Computed values

compound  functional  interface energy per unit area [J m-2]
interface between LaB6 and 3C-SiC(100)  r2SCAN  2.26
interface between MoAl5 and diamond(111)  r2SCAN  2.67
interface between CuS and ZnO(000-1)  r2SCAN  1.22
LaRu2 on 6H-SiC(000-1)  r2SCAN  1.05
interface between TaB2 and c-BN(001)  r2SCAN  4.00
interface between HfRu and AlN(10-10)  r2SCAN  2.59
interface between TiCu2Al and Ge(110)  r2SCAN  0.74
interface between WSi2 and GaP(110)  r2SCAN  1.72
NbSn2 on 6H-SiC(0001)  r2SCAN  1.61
α-FeSi2 on ZnO(10-10)  r2SCAN  -0.45
interface between Ta2AlC and O-terminated diamond(100)  r2SCAN  -3.30
interface between NiGa and β-Ga2O3(100)  r2SCAN  1.04
interface between Pd2As and β-Ga2O3(100)  r2SCAN  1.49
interface between YPt3 and 6H-SiC(0001)  r2SCAN  1.00
interface between ErAu and β-Ga2O3(100)  r2SCAN  -3.49
interface between OsB2 and BAs(001)  r2SCAN  1.64
interface between HfGe2 and In2AsP(001)  r2SCAN  -0.08
Zr on InGaAs2(001)  r2SCAN  -1.53
interface between TaB2 and Si(111)  r2SCAN  1.33
interface between Sc3Si5 and Si(100), with segregated Au  r2SCAN  0.67
interface between ScAl3 and ZnS(110)  r2SCAN  -0.25
interface between Ni3Sb and AlN(0001)  r2SCAN  1.93
interface between ZrRu and GaN(10-10)  r2SCAN  0.81
interface between Y5Si3 and 3C-SiC(110)  r2SCAN  1.83
interface between GdB2 and α-Ga2O3(11-20)  r2SCAN  -4.19
interface between Ir and AlN(0001)  r2SCAN  2.67
interface between RhSn2 and GaN(10-10)  r2SCAN  1.44
interface between Ti3Cu4 and Ge(110)  r2SCAN  -0.10
interface between In and Ge(100)  r2SCAN  0.46
interface between Ni3Si and Si(100), with segregated Bi  r2SCAN  1.04
interface between TaV2 and 6H-SiC(000-1)  r2SCAN  0.08
interface between VPd3 and GaN(10-10)  r2SCAN  1.24